First-principles data

We ran PBEsol on HSE06 geometries on an interstitial O atom (O_i) in 4H-silicon carbide (4H polytype, charge +1, spin 1/2, about Cs symmetry) and found that its spin population summed over all C atoms is 0.84 electrons, its spin population summed over all O atoms is 0.05 electrons and its spin population summed over all Si atoms is 0.11 electrons.